| Compound | Symmetry | Case | Theory | Remark | Maximum PF/τ at 300 K [×10¹⁰ W/(m K² s)] | Maximum PF/τ at 600 K [×10¹⁰ W/(m K² s)] | Maximum PF/τ at 900 K [×10¹⁰ W/(m K² s)] |
|---|---|---|---|---|---|---|---|
| SnO (tin(II) oxide) | Pmn2$_1$ | free holes | HSE06 + spin-orbit coupling | - | 9.3 | 23 | 43 |
| Cu$_2$ZnGeSe$_4$ (CZGeSe) | I$\bar{4}$ | free holes | r2SCAN + spin-orbit coupling | The undoped crystal's own electrons and holes change the coefficient by 10 μV/K or more up to 10¹⁹ per cm³ at 600 K and up to 10²⁰ at 900 K, and the second set's often at heavier doping and lower temperature too. Those values, of which some even have their sign reversed, hang on the gap, and on giving electrons and holes the same relaxation time. r2SCAN usually makes a gap too narrow. HSE06 gives these bands a gap of 0.99 eV | 13 | 41 | 67 |